Simulation summary

CdMnV2O7 [C2] / r²SCAN+U / m$_e$* (DOS) 4.7 mₑ / electron effective density of states (Nc) at 300 K 2.5e+20 cm⁻³ / energy of the next same-spin conduction band above the lowest conduction band 0.08 eV / hole effective mass 12 mₑ / hole DOS mass m$_{dh}$ 14 mₑ / valence band effective density of states N$_v$ at 300 K 1.3e+21 cm⁻³
In$_3$Mg$_2$Sr$_3$ [Immm] / DFT-r2SCAN / bare conduction-electron plasma energy E$_p$ 3.59 eV / unscreened plasma energy (minimum over polarisation directions) 2.92 eV / lowest plasmon energy 10.82 eV / localised surface plasmon Q factor (−ε$_1$/ε$_2$) for 633 nm light 0.44 / α$_s$ (opaque sample) 37 % / visible light transmittance of a 10 nm film 29 %